First-principles data

Mg2Cu3O5 in #44 by MACE-MPA-0 (machine-learned potential) => bulk modulus B_0 115 GPa
Sr2CoWS6 in #225, P = 8 GPa by DFT (PBE) => volume 19.0 Å³ per atom
CrVHfN3 in #107 by MACE-MPA-0 (machine-learned potential) => elastic stiffness constant C44 61.30 GPa, Hill-averaged Poisson ratio 0.319, polycrystalline longitudinal sound velocity 6.145 km/s, v_t (polycrystal) 3.169 km/s, elastic Debye temperature θ_D 488.6 K
WMo3N4 in C2/m, +1.5% uniaxial strain along [010] by DFT (r2SCAN) => longest center-to-vertex distance in the N coordination polyhedron 2.224 Å, mean strain normal to the load axis -0.348 %